Calculated properties

Within DFT-r2SCAN, orthorhombic SrCdO2 (strontium cadmium oxide) (Pmmn) is found to have a density ρ of 6.45 g/cc, an energy above the convex hull of competing phases of 16 meV atom⁻¹ and an atomization energy per atom of 4.24 eV/atom.

Within DFT-r2SCAN, rhombohedral ordered Ga0.5Al0.5F3 (R32) is found to have a density ρ of 3.94 g/cc, an energy above the convex hull of competing phases of 4 meV atom⁻¹ and an atomization energy per atom of 4.85 eV/atom.

NaTaO2 (P63/mmc) was studied in DFT-r2SCAN, where its density ρ equals 9.05 g/cc, its energy above the convex hull of competing phases equals 17 meV atom⁻¹ and its atomization energy per atom equals 6.12 eV/atom.

Within DFT-r2SCAN, orthorhombic Nd2Zn5Ge4 (neodymium zinc germanide) (Amm2) is found to have a density ρ of 7.15 g/cc and a density of states at the Fermi energy of 0.235 per eV per atom.

Within DFT-r2SCAN, C14 Ta2Ni3Si is found to have a density ρ of 12.21 g/cc, an energy above the convex hull of competing phases of 19 meV atom⁻¹, an atomization energy per atom of 6.26 eV/atom and a density of states at the Fermi energy of 0.58 per eV per atom.

orthorhombic CoRuP2 (cobalt ruthenium phosphide) (Pmn21) was studied in DFT-r2SCAN, where its density ρ equals 7.35 g/cc, its energy above the convex hull of competing phases equals 25 meV atom⁻¹, its atomization energy per atom equals 5.01 eV/atom and its density of states at the Fermi energy equals 0.24 per eV per atom.

Within DFT-r2SCAN, tetragonal V-Bi compound V6Bi (P4/nmm) is found to have a density ρ of 7.49 g/cc, an atomization energy per atom of 4.30 eV/atom and a density of states at the Fermi energy of 1.023 per eV per atom.

monoclinic Cs3TlSb2 (cesium thallium antimonide) (C2/m) was studied in DFT-r2SCAN, where its density ρ equals 4.45 g/cc, its energy above the convex hull of competing phases equals 40 meV atom⁻¹ and its atomization energy per atom equals 2.02 eV/atom.

tetragonal Pd4Cu3H3 (palladium copper hydride) (I4mm) was studied in r²SCAN+rVV10, where its density ρ equals 10.26 g/cc, its energy above the convex hull of competing phases equals 26 meV atom⁻¹, its atomization energy per atom equals 3.80 eV/atom and its density of states at the Fermi energy equals 0.22 per eV per atom.

Within r²SCAN+rVV10, CdTeO3 (Pbca) is found to have a density ρ of 5.90 g/cc, an energy above the convex hull of competing phases of 34 meV atom⁻¹ and an atomization energy per atom of 3.73 eV/atom. Experiment gives CdTeO3 (cubic) a density of 5.99 g/cm³.

rhombohedral CaOs3PtSb12 (calcium osmium platinum antimonide) (R-3) was studied in DFT-r2SCAN, where its density ρ equals 9.12 g/cc, its energy above the convex hull of competing phases equals -21 meV atom⁻¹ and its atomization energy per atom equals 3.99 eV/atom.

cubic TbB12 (terbium dodecaboride) (Fm-3m) was studied in DFT-r2SCAN, where its density ρ equals 4.55 g/cc, its energy above the convex hull of competing phases equals -10 meV atom⁻¹ and its density of states at the Fermi energy equals 0.07 per eV per atom. As measured, it has a density of 4.536 g/cm³ (X-ray density).

Within r²SCAN+U, tetragonal Cu3O4 (copper oxide) (P4/m) is found to have a density ρ of 4.85 g/cc and an energy above the convex hull of competing phases of 111 meV atom⁻¹.

Within DFT-r2SCAN, orthorhombic MgAl2GeN4 (Cmc21) is found to have a density ρ of 3.90 g/cc and an atomization energy per atom of 5.14 eV/atom.

Within DFT-r2SCAN, rhombohedral CaZr2Ge2O6(BO3)2 (R-3) is found to have a density ρ of 4.65 g/cc, an energy above the convex hull of competing phases of 21 meV atom⁻¹ and an atomization energy per atom of 6.39 eV/atom.

orthorhombic ScNb2GeC (Cmcm) was studied in DFT-PBEsol, where its density ρ equals 6.96 g/cc, its energy above the convex hull of competing phases equals 58 meV atom⁻¹ and its density of states at the Fermi energy equals 0.46 per eV per atom.